Calculated properties

formula	case	method	remark	transition-state energy relative to the gas-phase reactant [eV]
the reaction chd* → cyclo[CH2CHCHCHCHCH]* + H* on Ru(0001) precovered with 2.5 acac per nm²	1.59 nm² cell, acac: acetylacetonate, chd: 1,3-cyclohexadiene	optB88-vdW//rev-vdW-DF2	the same calculation in rev-vdW-DF2 missed its lab check on clean surfaces' barriers; any barrier to entering the layer is left out	-1.38
HCHO(ads) → CH2(ads) + O(ads) on Mo(110) at a F precoverage of 10.7 nm⁻²	lateral cell area: 1.12 nm²	r2SCAN+rVV10//rev-vdW-DF2	the same calculation in rev-vdW-DF2 missed its lab check on clean surfaces' barriers; the layer has a lower arrangement that the search missed; the layer rearranges into a higher form than its reference, and a lower one may exist; any barrier to entering the layer is left out	-1.76
HI(ads) → H(ads) + I(ads) over Rh(111) at 9.9 nm⁻² CO precoverage	lateral cell area: 1.01 nm²	RPBE//rev-vdW-DF2	any barrier to entering the layer is left out	1.24